Computed values

Within LC-ωPBE-D3(BJ)/SMD//B3LYP-D4 with no outer waters, the aqueous conversion of [Cu(NO3)2(H2O)4] (octahedral, doublet, ligand bound by 2 O) to [Cu(NO3)2(H2O)3] (square pyramidal, doublet, ligand bound by 2 O) (balanced by liquid water; ligand, in any protonation state: nitrate) (remark: not checked against measurements) is found to have a Gibbs energy change under standard-state conditions at 25 °C of -13.4 kJ/mol.
Within ωB97M-V/SMD//B3LYP-D4 with no outer waters, the aqueous conversion of [Ce(HO2)2(H2O)5]²⁺ (distorted tricapped trigonal prismatic, singlet, ligand bound by 2 O and 2 OH, protonated at coordinated O ×2) to [Ce(HO2)2(H2O)4]²⁺ (dodecahedral, singlet, ligand bound by 2 O and 2 OH, protonated at coordinated O ×2) (balanced by liquid water; ligand, in any protonation state: peroxide) (remark: not checked against measurements) is found to have a Gibbs energy change under standard-state conditions at 25 °C of 1.8 kJ/mol.
the aqueous conversion of [Cu(C5H7O2)(H2O)] (distorted T-shaped, singlet, ligand bound by 2 carbonyl O) to [Cu(C5H7O2)(H2O)2] (tetrahedral, singlet, ligand bound by 2 carbonyl O) (balanced by liquid water; ligand, in any protonation state: acetylacetonate) was studied in LC-ωPBE-D3(BJ)/SMD//B3LYP-D4 with no outer waters (remark: not checked against measurements), where its Gibbs energy change under standard-state conditions at 25 °C equals 16.1 kJ/mol.
Within PBE0-D3(BJ)/SMD//B3LYP-D4 with no outer waters, the aqueous conversion of [Ti(C4H5NO4)(OH)2(H2O)] (distorted octahedral, singlet, ligand bound by 1 amine N and 2 carboxyl O) to [Ti(C4H5NO4)(OH)2] (square pyramidal, singlet, ligand bound by 1 amine N and 2 carboxyl O) (balanced by liquid water; ligand, in any protonation state: iminodiacetate) (remark: not checked against measurements) is found to have a Gibbs energy change under standard-state conditions at 25 °C of 3.9 kJ/mol.
Within r²SCAN-D4/SMD//B3LYP-D4 with no outer waters, the aqueous conversion of [Al(C6H8N3O2)(H2O)3]²⁺ (octahedral, singlet, ligand bound by 1 amine N, 1 carboxyl O and 1 ring N, protonated at ring N) to [Al(C6H10N3O2)(OH)2(H2O)2]²⁺ (trigonal bipyramidal, singlet, ligand bound by 1 carboxyl O, protonated at amine N and ring N ×2) (balanced by liquid water; ligand, in any protonation state: L-histidinate) (remark: not checked against measurements) is found to have a Gibbs energy change under standard-state conditions at 25 °C of -5.8 kJ/mol.
Within LC-ωPBE-D3(BJ)/SMD//B3LYP-D4 with no outer waters, the aqueous conversion of [Cu(C3H6NO2)(H2O)4]⁺ (octahedral, doublet, ligand bound by 1 amine N and 1 carboxyl O) to [Cu(C3H6NO2)(H2O)2]⁺ (square planar, doublet, ligand bound by 1 amine N and 1 carboxyl O) (balanced by liquid water; ligand, in any protonation state: β-alaninate) (remark: not checked against measurements) is found to have a Gibbs energy change under standard-state conditions at 25 °C of 3.8 kJ/mol.
Within r²SCAN-D4/SMD//B3LYP-D4 with no outer waters, the aqueous conversion of [Ga(NH3)2(OH)(H2O)3]²⁺ (octahedral, singlet) to [Ga(NH3)2(OH)(H2O)2]²⁺ (trigonal bipyramidal, singlet) (water in the balanced reaction taken as liquid) (remark: not checked against measurements) is found to have a Gibbs energy change under standard-state conditions at 25 °C of 5.1 kJ/mol.
Within PBE0-D3(BJ)/SMD//B3LYP-D4 with no outer waters, the aqueous conversion of [ReO3(H3SiO4)(H2O)2] (distorted octahedral, singlet, ligand bound by 1 O, protonated at O ×3) to [ReO3(H3SiO4)] (tetrahedral, singlet, ligand bound by 1 O, protonated at O ×3) (balanced by liquid water; ligand, in any protonation state: silicate) (remark: not checked against measurements) is found to have a Gibbs energy change under standard-state conditions at 25 °C of -28.3 kJ/mol.
Within r²SCAN-D4/SMD//B3LYP-D4 with no outer waters, the aqueous conversion of [CrCl2(H2O)3] (square pyramidal, quintet) to [CrCl2(H2O)2] (square planar, quintet) (water in the balanced reaction taken as liquid) (remark: not checked against measurements) is found to have a Gibbs energy change under standard-state conditions at 25 °C of 2.5 kJ/mol.
the aqueous conversion of [WO(C6H4O2)(OH)2(H2O)] (distorted octahedral, singlet, ligand bound by 2 phenolic O) to [WO(C6H4O2)(OH)2] (square pyramidal, singlet, ligand bound by 2 phenolic O) (balanced by liquid water; ligand, in any protonation state: catecholate) was studied in r²SCAN-D4/SMD//B3LYP-D4 with no outer waters (remark: not checked against measurements), where its Gibbs energy change under standard-state conditions at 25 °C equals 16.9 kJ/mol.
the aqueous conversion of [Zr(C2O4)(H2O)6]²⁺ (dodecahedral, singlet, ligand bound by 2 carboxyl O) to [Zr(C2O4)(H2O)5]²⁺ (capped trigonal prismatic, singlet, ligand bound by 2 carboxyl O) (balanced by liquid water; ligand, in any protonation state: oxalate) was studied in r²SCAN-D4/SMD//B3LYP-D4 with no outer waters (remark: not checked against measurements), where its Gibbs energy change under standard-state conditions at 25 °C equals 14.4 kJ/mol.
the aqueous conversion of [In(C2H4N4)(H2O)5]³⁺ (octahedral, singlet, ligand bound by 1 ring N, protonated at ring N) to [In(C2H4N4)(H2O)6]³⁺ (pentagonal bipyramidal, singlet, ligand bound by 1 ring N, protonated at ring N) (balanced by liquid water; ligand, in any protonation state: 3-amino-1,2,4-triazole) was studied in LC-ωPBE-D3(BJ)/SMD//B3LYP-D4 with no outer waters (remark: not checked against measurements), where its Gibbs energy change under standard-state conditions at 25 °C equals 27.8 kJ/mol.
the aqueous conversion of [WO3(H3SiO4)]⁻ (tetrahedral, singlet, ligand bound by 1 O, protonated at O ×3) to [WO2(H3SiO4)(OH)2(H2O)]⁻ (octahedral, singlet, ligand bound by 1 O, protonated at O ×3) (balanced by liquid water; ligand, in any protonation state: silicate) was studied in ωB97M-V/SMD//B3LYP-D4 with no outer waters (remark: not checked against measurements), where its Gibbs energy change under standard-state conditions at 25 °C equals 22.2 kJ/mol.
the aqueous conversion of [Cu(CH4N2S)(H2O)3]⁺ (distorted tetrahedral, singlet, ligand bound by 1 S) to [Cu(CH4N2S)(H2O)]⁺ (linear, singlet, ligand bound by 1 S) (balanced by liquid water; ligand, in any protonation state: thiourea) was studied in ωB97M-V/SMD//B3LYP-D4 with no outer waters (remark: not checked against measurements), where its Gibbs energy change under standard-state conditions at 25 °C equals -6.0 kJ/mol.
Within ωB97M-V/SMD//B3LYP-D4 with no outer waters, the aqueous conversion of [Ru(C2H3O3)(H2O)4]²⁺ (octahedral, doublet, ligand bound by 1 alcohol OH and 1 carboxyl O, protonated at coordinated alcohol O) to [Ru(C2H3O3)(H2O)5]²⁺ (octahedral, doublet, ligand bound by 1 alcohol O, protonated at carboxyl O) (balanced by liquid water; ligand, in any protonation state: glycolate) (remark: not checked against measurements) is found to have a Gibbs energy change under standard-state conditions at 25 °C of 17.0 kJ/mol.
the aqueous conversion of [Ru(C2H7NO)2(H2O)2]³⁺ (octahedral, doublet, ligand bound by 2 alcohol OH and 2 amine N, protonated at coordinated alcohol O ×2) to [Ru(C2H7NO)2(H2O)4]³⁺ (octahedral, doublet, ligand bound by 2 amine N, protonated at alcohol O ×2) (balanced by liquid water; ligand, in any protonation state: ethanolamine) was studied in PBE0-D3(BJ)/SMD//B3LYP-D4 with no outer waters (remark: not checked against measurements), where its Gibbs energy change under standard-state conditions at 25 °C equals 39.6 kJ/mol.
the aqueous conversion of [Hf(NH2O)(OH)(H2O)5]²⁺ (distorted dodecahedral, singlet, ligand bound by 1 O on N and 1 amine N) to [Hf(NH2OH)(OH)2(H2O)3]²⁺ (octahedral, singlet, ligand bound by 1 O on N, protonated at amine N) (balanced by liquid water; ligand, in any protonation state: hydroxylamine) was studied in r²SCAN-D4/SMD//B3LYP-D4 with no outer waters (remark: not checked against measurements), where its Gibbs energy change under standard-state conditions at 25 °C equals 1.1 kJ/mol.
the aqueous conversion of [Cu(HSO4)(H2O)5]⁺ (octahedral, doublet, ligand bound by 1 sulfuryl O, protonated at sulfuryl O) to [Cu(HSO4)(H2O)4]⁺ (square pyramidal, doublet, ligand bound by 1 sulfuryl O, protonated at sulfuryl O) (balanced by liquid water; ligand, in any protonation state: sulfate) was studied in PBE0-D3(BJ)/SMD//B3LYP-D4 with no outer waters (remark: not checked against measurements), where its Gibbs energy change under standard-state conditions at 25 °C equals 7.9 kJ/mol.
Within ωB97M-V/SMD//B3LYP-D4 with no outer waters, the aqueous conversion of [GaCl(H2O)5]²⁺ (octahedral, singlet) to [GaCl(H2O)4]²⁺ (trigonal bipyramidal, singlet) (water in the balanced reaction taken as liquid) (remark: not checked against measurements) is found to have a Gibbs energy change under standard-state conditions at 25 °C of 27.3 kJ/mol.
the aqueous conversion of [In(C6H12NO4)(H2O)3]²⁺ (capped octahedral, singlet, ligand bound by 2 alcohol OH, 1 amine N and 1 carboxyl O, protonated at coordinated alcohol O ×2) to [In(C6H12NO4)(H2O)4]²⁺ (capped trigonal prismatic, singlet, ligand bound by 1 alcohol OH, 1 amine N and 1 carboxyl O, protonated at alcohol O and coordinated alcohol O) (balanced by liquid water; ligand, in any protonation state: bicinate) was studied in PBE0-D3(BJ)/SMD//B3LYP-D4 with no outer waters (remark: not checked against measurements), where its Gibbs energy change under standard-state conditions at 25 °C equals 33.1 kJ/mol.
the aqueous conversion of [Zr(C2H3O2)(OH)3(H2O)2] (octahedral, singlet, ligand bound by 1 carboxyl O) to [Zr(C2H3O2)(OH)3(H2O)3] (capped octahedral, singlet, ligand bound by 1 carboxyl O) (balanced by liquid water; ligand, in any protonation state: acetate) was studied in ωB97M-V/SMD//B3LYP-D4 with 12 explicit outer waters and a learned potential's vibrations (remark: not checked against measurements; unsure by about 10 kJ/mol), where its Gibbs energy change under standard-state conditions at 25 °C equals 11.0 kJ/mol.
Within ωB97M-V/SMD//B3LYP-D4 with 12 explicit outer waters and a learned potential's vibrations, the aqueous conversion of [HfCl4(H2O)2] (octahedral, singlet) to [HfCl4(H2O)4] (dodecahedral, singlet) (balanced by liquid water) (remark: not checked against measurements; unsure by about 10 kJ/mol) is found to have a Gibbs energy change under standard-state conditions at 25 °C of 36.0 kJ/mol.
Within r²SCAN-D4/SMD//B3LYP-D4 with no outer waters, the aqueous conversion of [Zr(C3H6NO2)(OH)3(H2O)] (distorted octahedral, singlet, ligand bound by 1 amine N and 1 carboxyl O) to [Zr(C3H7NO2)(OH)4(H2O)] (octahedral, singlet, ligand bound by 1 carboxyl O, protonated at amine N) (balanced by liquid water; ligand, in any protonation state: L-alaninate) (remark: not checked against measurements) is found to have a Gibbs energy change under standard-state conditions at 25 °C of 10.8 kJ/mol.
Within ωB97M-V/SMD//B3LYP-D4 with no outer waters, the aqueous conversion of [Mn(C2H4NO2)(H2O)4]⁺ (octahedral, sextet, ligand bound by 1 amine N and 1 carboxyl O) to [Mn(C2H4NO2)(H2O)5]⁺ (capped trigonal prismatic, sextet, ligand bound by 1 amine N and 1 carboxyl O) (balanced by liquid water; ligand, in any protonation state: glycinate) (remark: not checked against measurements) is found to have a Gibbs energy change under standard-state conditions at 25 °C of 18.6 kJ/mol.